TaNb<sub>4</sub>N<sub>5</sub> (space group Amm2, orthorhombic), Zr-on-Nb substitution (Zr<sub>Nb</sub>) (site 1 of 4), x_Zr = 12.5% | PBE | density of states N(E) averaged over approximately E<sub>F</sub> ± 0.4 eV: 0.220 states/eV per atom
hcp Mg (space group P6<sub>3</sub>/mmc, hexagonal) | PBE | density of states N(E) averaged over approximately E<sub>F</sub> ± 0.4 eV: 0.399 states/eV per atom | direction-averaged Drude plasma frequency: 7.746 eV | Drude plasma frequency for light polarized in the basal plane: 7.574 eV | c-axis Drude plasma frequency: 8.078 eV | ρ × λ (directional average): 9.424 10⁻¹⁶ Ω m² | (ρλ)_ab: 9.716 10⁻¹⁶ Ω m²
AuInGe<sub>2</sub>N<sub>4</sub> (space group I-4, tetragonal) | r2SCAN | density of states N(E) averaged over approximately E<sub>F</sub> ± 0.4 eV: 0.044 states/eV per atom
Mg<sub>4</sub>PbP<sub>2</sub>As<sub>2</sub> (space group P4/mmm, tetragonal), neutral P vacancy (V<sub>P</sub>), 36-atom host supercell | PBE (remark: doubtful: the cells may differ in a second way, such as a distortion that only some of them made, so their differences needn't come from the stated change) | density of states N(E) averaged over approximately E<sub>F</sub> ± 0.4 eV: 0.249 states/eV per atom